DFT results

When PbF₂(110) on a PbS(110) substrate, coincidence cell 2 is calculated with r2SCAN+rVV10, the work per unit area to separate the interface into two free surfaces is 0.648 J/m2, the shortest interatomic distance across the interface is 2.65 Å and the interface dipole (ID) is -0.305 eV.
When NaI(100) on an In₂O₃(100) substrate is calculated with r2SCAN+rVV10, the work per unit area to separate the interface into two free surfaces is 0.699 J/m2, the shortest interatomic distance across the interface is 2.12 Å and the interface dipole (ID) is -0.817 eV.
When CsICl₂(112̄0) on a Ge₂As₂Te₅(0001) substrate is calculated with r2SCAN+rVV10, the work per unit area to separate the interface into two free surfaces is 0.245 J/m2, the shortest interatomic distance across the interface is 3.88 Å and the interface dipole (ID) is -0.0507 eV.
We ran r2SCAN+rVV10 with HSE06 band edges on the Pd₃Sn(111)/BAs(111)A interface, coincidence cell 3 (remark: this method failed a lab check: a barrier's change between two metals on one substrate) and found that its Schottky barrier Φ_n is 1.25 eV and its Schottky barrier Φ_p is 0.504 eV.
When Mo/a-HfSiO₄ is calculated with r2SCAN (remark: a learned potential made the glass; this method failed a lab check: effective work function on HfO₂), the eWF is 4.04 eV.
When the Zr(0001)/Li₃Sb(111) interface is calculated with r2SCAN+rVV10 with HSE06 band edges (remark: this method failed a lab check: a barrier's change between two metals on one substrate), the Schottky barrier Φ_n is 0.292 eV and the Schottky barrier Φ_p is 0.737 eV.
When Ir(111) bonded to Nb₂O₅(100) (B-type pentoxide type) is calculated with r2SCAN+rVV10 (remark: this method failed a lab check: a work of adhesion's change between two substrates), the reversible work per unit area to separate the interface into two free surfaces is 1.12 J/m2, the adhesion work (no more than twice the surface energy of the metal) is 1.12 J/m2 and the Young–Dupré contact angle is 128 °.
When P-3m1 MgI2(0001) on P-3m1 Ge2As2Te5(0001) is calculated with r2SCAN+rVV10, the work per unit area to separate the interface into two free surfaces is 0.245 J/m2, the shortest interatomic distance across the interface is 4.17 Å and the interface dipole (ID) is -0.155 eV.